Simulation summary

Formula  System  Functional  Result
gas-phase adduct of B(CH3)3 with CH3CH2OH preceding protonolysis to B(CH3)2(OCH2CH3) and CH4  singlet spin state  ωB97X-D3(BJ)  B-C distance (bond that the reaction breaks) 1.61 Å; B-C Mayer bond order (bond that the reaction breaks) 1.16; H-O distance (bond that the reaction breaks) 0.97 Å; H-O Mayer bond order (bond that the reaction breaks) 0.94; B-O distance (bond that the reaction forms) 1.82 Å; B-O Mayer bond order (bond that the reaction forms) 0.43
transition state of the gas-phase ligand exchange PtH2(CH3)Cp + BH3 → PtH3Cp + BH2CH3  singlet pathway  ωB97X-D3(BJ)  B-C distance (forming bond) 2.41 Å; B-C Mayer bond order (forming bond) 0.21